Computed values

bare Rh(111), ordered monolayer of the carboxylic acid C7H5F9O2 (R-COOH → RCOO* + ½ H2, R = 1H,1H,2H,2H-perfluorohexyl)
functional: BEEF-vdW on rev-vdW-DF2 geometries
remark: not checked against measurements; a small difference, which magnifies errors
reaction energy per added molecule (on going from 2.30 to 2.68 per nm², negative if favourable): -1.5 eV
reaction energy per added molecule (on going from 2.68 to 3.22 per nm², negative if favourable): -0.9 eV

bare Pt(111), ordered monolayer of the phosphonic acid C11H25O3P (R-PO(OH)2 → RPO3H* + ½ H2, R = undecyl)
functional: BEEF-vdW on rev-vdW-DF2 geometries
remark: not checked against measurements; a small difference, which magnifies errors
reaction energy per added molecule (on going from 3.75 to 4.28 per nm², negative if favourable): -1.3 eV

bare Au(111), ordered monolayer of the phosphonic acid C10H6F17O3P (R-PO(OH)2 → RPO3* + H2, R = 1H,1H,2H,2H-perfluorodecyl)
functional: BEEF-vdW on rev-vdW-DF2 geometries
remark: not checked against measurements; without the herringbone reconstruction; a small difference, which magnifies errors
reaction energy per added molecule (on going from 2.29 to 2.75 per nm², negative if favourable): 0.4 eV
reaction energy per added molecule (on going from 2.75 to 3.43 per nm², negative if favourable): 0.7 eV

bare Mo(110), ordered monolayer of the phosphonic acid C18H39O3P (R-PO(OH)2 → RPO3H* + ½ H2, R = octadecyl)
functional: r²SCAN+rVV10 on rev-vdW-DF2 geometries
remark: not checked against measurements; a small difference, which magnifies errors
reaction energy per added molecule (on going from 3.58 to 4.09 per nm², negative if favourable): -4.8 eV

hydroxylated wurtzite ZnO(0001), with 5.6 bridging OH per nm², ordered monolayer of the aminosilane C16H37NSi (O-H* + R-SiMe2(NMe2) → O-SiMe2R* + HNMe2, R = dodecyl)
functional: r²SCAN+rVV10 on rev-vdW-DF2 geometries
remark: not checked against measurements; the polar slab has an unscreened field; a small difference, which magnifies errors
reaction energy per added molecule (on going from 2.22 to 2.77 per nm², negative if favourable): -1.9 eV

clean RuO2(110), ordered monolayer of the amine C4H11N (R-NH2 → RNH2*, R = butyl)
functional: r²SCAN+rVV10 on rev-vdW-DF2 geometries
remark: not checked against measurements; r2SCAN+rVV10's magnetism here may be an artefact; a small difference, which magnifies errors; at one density or more, without spin, though the layer may be magnetic
reaction energy per added molecule (on going from 2.55 to 3.40 per nm², negative if favourable): -1.5 eV
reaction energy per added molecule (on going from 3.40 to 5.10 per nm², negative if favourable): -0.9 eV

bare rutile SnO2(110), ordered monolayer of the carboxylic acid C9H18O2 (R-COOH → RCOO* + H*, R = octyl, H* on a surface anion)
functional: optB88-vdW on rev-vdW-DF2 geometries
remark: not checked against measurements; sensitive to the slab's thickness; a small difference, which magnifies errors; at one density or more, not every molecule is bonded to the surface; at one density or more, protons moved, so the layer isn't quite the equation's product
reaction energy per added molecule (on going from 3.11 to 4.66 per nm², negative if favourable): -1.8 eV

bare TiN(100), ordered monolayer of the phosphonic acid C6H2F5O3P (R-PO(OH)2 → RPO3H* + ½ H2, R = pentafluorophenyl)
functional: BEEF-vdW on rev-vdW-DF2 geometries
remark: not checked against measurements; a small difference, which magnifies errors
reaction energy per added molecule (on going from 2.80 to 3.20 per nm², negative if favourable): -4.3 eV
reaction energy per added molecule (on going from 3.20 to 3.74 per nm², negative if favourable): -1.7 eV

clean RuAl(110), ordered monolayer of the phosphonic acid C6H7O3P (R-PO(OH)2 → RPO3* + H2, R = phenyl)
functional: optB88-vdW on rev-vdW-DF2 geometries
remark: not checked against measurements; r2SCAN+rVV10's magnetism here may be an artefact; a small difference, which magnifies errors; at one density or more, the molecules pull a cation off the surface, and may etch it
reaction energy per added molecule (on going from 3.19 to 3.99 per nm², negative if favourable): 0.3 eV

pristine (010) surface of β-Ga2O3, ordered monolayer of the sulfonic acid C8H18O3S (R-SO3H → RSO3* + H*, R = octyl, H* on a surface anion)
functional: rev-vdW-DF2
remark: not checked against measurements; the uncoated surface has a lower, rebuilt form; a small difference, which magnifies errors
reaction energy per added molecule (on going from 1.46 to 2.91 per nm², negative if favourable): -2.8 eV
reaction energy per added molecule (on going from 2.91 to 4.37 per nm², negative if favourable): -2.9 eV

clean AlN(10-10), ordered monolayer of C6H6O (R-OH → RO* + H*, R = phenyl, H* on a surface anion)
functional: rev-vdW-DF2
remark: not checked against measurements; a small difference, which magnifies errors
reaction energy per added molecule (on going from 2.59 to 3.24 per nm², negative if favourable): -3.9 eV
reaction energy per added molecule (on going from 3.24 to 4.32 per nm², negative if favourable): -2.3 eV

pristine (110) surface of rutile TiO2, ordered monolayer of the phosphonic acid C11H23O3P (R-PO(OH)2 → RPO3H* + H*, R = undec-10-enyl, H* on a surface anion)
functional: BEEF-vdW on rev-vdW-DF2 geometries
remark: not checked against measurements; sensitive to the slab's thickness; a small difference, which magnifies errors; at one density or more, protons moved, so the layer isn't quite the equation's product
reaction energy per added molecule (on going from 2.61 to 3.49 per nm², negative if favourable): -1.7 eV

bare WC(0001), ending in W, ordered monolayer of the carboxylic acid C7H6O2 (R-COOH → RCOO* + ½ H2, R = phenyl)
functional: r²SCAN+rVV10 on rev-vdW-DF2 geometries
remark: not checked against measurements; a small difference, which magnifies errors; at one density or more, a carboxylate has bent over, and binds through its carbon too; at one density or more, a ring has leant over, and binds through its carbons
reaction energy per added molecule (on going from 3.42 to 3.90 per nm², negative if favourable): -8.1 eV
reaction energy per added molecule (on going from 3.90 to 4.55 per nm², negative if favourable): 0.2 eV

pristine Ta-terminated θ-TaN (0001) surface, ordered monolayer of the carboxylic acid C19H38O2 (R-COOH → RCOO* + ½ H2, R = octadecyl)
functional: rev-vdW-DF2
remark: not checked against measurements; the uncoated surface has a lower, rebuilt form; a small difference, which magnifies errors; at one density or more, a carboxylate has bent over, and binds through its carbon too
reaction energy per added molecule (on going from 4.48 to 5.38 per nm², negative if favourable): -2.5 eV

clean GaN(10-10), ordered monolayer of the amine C6H7N (R-NH2 → RNH2*, R = phenyl)
functional: r²SCAN+rVV10 on rev-vdW-DF2 geometries
remark: not checked against measurements; a small difference, which magnifies errors; at one density or more, protons moved, so the layer isn't quite the equation's product
reaction energy per added molecule (on going from 2.43 to 3.04 per nm², negative if favourable): -3.4 eV
reaction energy per added molecule (on going from 3.04 to 4.06 per nm², negative if favourable): -2.0 eV

Ti(0001) (clean surface), ordered monolayer of the amine C6H7N (R-NH2 → RNH2*, R = phenyl)
functional: r²SCAN+rVV10 on rev-vdW-DF2 geometries
remark: not checked against measurements; r2SCAN+rVV10's magnetism here may be an artefact; a small difference, which magnifies errors; at one density or more, not every molecule is bonded to the surface; at one density or more, a ring has leant over, and binds through its carbons; at one density or more, without spin, though the layer may be magnetic
reaction energy per added molecule (on going from 3.37 to 3.85 per nm², negative if favourable): 3.8 eV
reaction energy per added molecule (on going from 3.85 to 4.49 per nm², negative if favourable): -0.7 eV

Ag(111) (clean surface), ordered monolayer of the phosphonic acid C6H7O3P (R-PO(OH)2 → RPO3* + H2, R = phenyl)
functional: r²SCAN+rVV10 on rev-vdW-DF2 geometries
remark: not checked against measurements; a small difference, which magnifies errors
reaction energy per added molecule (on going from 3.47 to 3.97 per nm², negative if favourable): 0.9 eV
reaction energy per added molecule (on going from 3.97 to 4.63 per nm², negative if favourable): -0.1 eV

bare tetragonal SrTiO3(001), SrO-ended, ordered monolayer of the thiol C10H5F17S (R-SH → RS* + H*, R = 1H,1H,2H,2H-perfluorodecyl, H* on a surface anion)
functional: BEEF-vdW on rev-vdW-DF2 geometries
remark: not checked against measurements; a small difference, which magnifies errors
reaction energy per added molecule (on going from 1.65 to 2.20 per nm², negative if favourable): -2.1 eV
reaction energy per added molecule (on going from 2.20 to 3.30 per nm², negative if favourable): -1.5 eV

Co(0001) (clean surface), ordered monolayer of the alkyne C8H6 (R-C≡CH → RCC* + ½ H2, R = phenyl)
functional: optB88-vdW on rev-vdW-DF2 geometries
remark: not checked against measurements; a small difference, which magnifies errors
reaction energy per added molecule (on going from 3.17 to 3.81 per nm², negative if favourable): -2.3 eV
reaction energy per added molecule (on going from 3.81 to 4.76 per nm², negative if favourable): -2.3 eV

bare Ru(10-10), ordered monolayer of the thiol C12H26S (R-SH → RS* + ½ H2, R = dodecyl)
functional: BEEF-vdW on rev-vdW-DF2 geometries
remark: not checked against measurements; a small difference, which magnifies errors
reaction energy per added molecule (on going from 3.49 to 4.36 per nm², negative if favourable): -3.2 eV

clean NiAl(110), ordered monolayer of the phosphonic acid C12H27O3P (R-PO(OH)2 → RPO3* + H2, R = dodecyl)
functional: BEEF-vdW on rev-vdW-DF2 geometries
remark: not checked against measurements; a small difference, which magnifies errors; at one density or more, the molecules pull a cation off the surface, and may etch it
reaction energy per added molecule (on going from 3.46 to 4.33 per nm², negative if favourable): -0.1 eV

clean ZrN(100), ordered monolayer of the thiol C8H18S (R-SH → RS* + ½ H2, R = octyl)
functional: optB88-vdW on rev-vdW-DF2 geometries
remark: not checked against measurements; a small difference, which magnifies errors
reaction energy per added molecule (on going from 3.18 to 3.82 per nm², negative if favourable): -3.1 eV
reaction energy per added molecule (on going from 3.82 to 4.77 per nm², negative if favourable): -2.6 eV

clean monoclinic ZrO2(001), ordered monolayer of the phosphonic acid C10H6F17O3P (R-PO(OH)2 → RPO3H* + H*, R = 1H,1H,2H,2H-perfluorodecyl, H* on a surface anion)
functional: rev-vdW-DF2
remark: not checked against measurements; the surface may rebuild to a lower form; a small difference, which magnifies errors; at one density or more, protons moved, so the layer isn't quite the equation's product; at one density or more, includes a rearrangement of the surface; at one density or more, the reference surface relaxed to a lower form
reaction energy per added molecule (on going from 1.86 to 2.48 per nm², negative if favourable): -3.3 eV

bare Cu(111), ordered monolayer of the phosphonic acid C12H27O3P (R-PO(OH)2 → RPO3* + H2, R = dodecyl)
functional: rev-vdW-DF2
remark: not checked against measurements; a small difference, which magnifies errors; at one density or more, the molecules pull a cation off the surface, and may etch it
reaction energy per added molecule (on going from 4.55 to 5.21 per nm², negative if favourable): 0.0 eV

bare α-Al2O3(0001), ordered monolayer of the carboxylic acid C12H25NO2 (R-COOH → RCOO* + H*, R = 11-aminoundecyl, H* on a surface anion)
functional: optB88-vdW on rev-vdW-DF2 geometries
remark: not checked against measurements; a small difference, which magnifies errors
reaction energy per added molecule (on going from 2.56 to 3.41 per nm², negative if favourable): -4.5 eV
reaction energy per added molecule (on going from 3.41 to 5.11 per nm², negative if favourable): -3.3 eV

hydroxylated monoclinic HfO2(-111), with 2.3 terminal OH and 2.3 bridging OH per nm², ordered monolayer of the silanetriol C18H40O3Si (O-H* + R-Si(OH)3 → O-Si(OH)2R* + H2O, R = octadecyl)
functional: optB88-vdW on rev-vdW-DF2 geometries
remark: not checked against measurements; the silanes aren't cross-linked; a small difference, which magnifies errors; at one density or more, protons moved, so the layer isn't quite the equation's product; at one density or more, includes a rearrangement of the surface
reaction energy per added molecule (on going from 2.29 to 4.58 per nm², negative if favourable): -2.5 eV

bare CoSi2(111), ending in a Si-Co-Si trilayer, ordered monolayer of the thiol C6H6S (R-SH → RS* + ½ H2, R = phenyl)
functional: rev-vdW-DF2
remark: not checked against measurements; a small difference, which magnifies errors
reaction energy per added molecule (on going from 3.28 to 4.10 per nm², negative if favourable): -1.0 eV

Al(111) (clean surface), ordered monolayer of the phosphonic acid C2H7O3P (R-PO(OH)2 → RPO3H* + ½ H2, R = ethyl)
functional: BEEF-vdW on rev-vdW-DF2 geometries
remark: not checked against measurements; a thicker slab binds a little more weakly; a small difference, which magnifies errors
reaction energy per added molecule (on going from 3.63 to 4.15 per nm², negative if favourable): -1.9 eV
reaction energy per added molecule (on going from 4.15 to 4.84 per nm², negative if favourable): -1.3 eV

clean MgO(100), ordered monolayer of the phosphonic acid C10H6F17O3P (R-PO(OH)2 → RPO3H* + H*, R = 1H,1H,2H,2H-perfluorodecyl, H* on a surface anion)
functional: r²SCAN+rVV10 on rev-vdW-DF2 geometries
remark: not checked against measurements; a small difference, which magnifies errors
reaction energy per added molecule (on going from 2.84 to 3.25 per nm², negative if favourable): -5.2 eV

bare tetragonal W2N(001), of the β-Mo2N type, ordered monolayer of the thiol C12H26S (R-SH → RS* + ½ H2, R = dodecyl)
functional: optB88-vdW on rev-vdW-DF2 geometries
remark: not checked against measurements; the uncoated surface has a lower, rebuilt form; a small difference, which magnifies errors
reaction energy per added molecule (on going from 3.64 to 5.46 per nm², negative if favourable): -3.6 eV

Ta(110) (clean surface), ordered monolayer of the sulfonic acid C4H10O3S (R-SO3H → RSO3* + ½ H2, R = butyl)
functional: optB88-vdW on rev-vdW-DF2 geometries
remark: not checked against measurements; a small difference, which magnifies errors
reaction energy per added molecule (on going from 3.72 to 4.35 per nm², negative if favourable): -2.9 eV
reaction energy per added molecule (on going from 4.35 to 5.21 per nm², negative if favourable): -2.7 eV

W(110) (clean surface), ordered monolayer of the phosphonic acid C6H7O3P (R-PO(OH)2 → RPO3H* + ½ H2, R = phenyl)
functional: r²SCAN+rVV10 on rev-vdW-DF2 geometries
remark: not checked against measurements; a small difference, which magnifies errors; at one density or more, a ring has leant over, and binds through its carbons; at one density or more, a proton has passed between the heads, so the equation gives their average form
reaction energy per added molecule (on going from 3.54 to 4.04 per nm², negative if favourable): -5.6 eV
reaction energy per added molecule (on going from 4.04 to 4.72 per nm², negative if favourable): -3.1 eV